r²SCAN+D4 predicts that Sb substituting for Te (site 1 of 3) in MgCd5Te6 (space group P-4m2) (1 in 12) has a computed maximum gap around the Fermi energy of 1.203 eV and a computed energy of the lowest unoccupied state relative to the highest occupied state of 0.000 eV.
MS2 gives MoBr2Cl2 (space group C2/m) a density of states N(E) averaged over approximately EF ± 0.4 eV of 0.344 states/eV per atom, a spin polarisation in the vicinity of the Fermi level of 89.48 % and a largest atomic spin magnetic moment of 0.843 μB.
HSE06 gives CoIn4 (space group Pm-3m) a νH of 0.352.
r2SCAN predicts that the (110) surface plane of cubic CaZn (space group Pm-3m, #221) (slab thickness = 5.1 Å) has an average nearest-neighbor distance ⟨dNN⟩ of 2.977 angstrom, an extent of the slab's atomic coordinates along the surface normal of 2.866 angstrom and a shortest interatomic distance of 2.977 angstrom.
HSE06 gives cubic AlCo2Si (space group Fm-3m, #225) a computed VBM–CBM gap of 0.0 eV.
LDA predicts that the (010) surface plane of orthorhombic CoMoNi2Si5 (space group Imm2, #44) (slab thickness = 7.6 Å) has a density of states N(E) averaged over approximately EF ± 0.2 eV of 0.505 states/eV per atom.
r2SCAN predicts that the (100) surface plane of tetragonal MoSn5 (space group I4/mcm, #140) (slab thickness = 10.7 Å) has a density of states N(E) averaged over approximately EF ± 0.2 eV of 0.525 states/eV per atom.
PBEsol predicts that I on the S site (next to 4 Cu) in trigonal Cu4NaS4 (space group P-3m1, #164) (6.25% I doping) has a length of lattice vector a of 3.813 angstrom, a lattice parameter c of 12.10 angstrom, an average of the 4 shortest interatomic distances from the doping site of 2.692 angstrom and an atomic volume change ΔΩ/Ω0 of 2.782 %.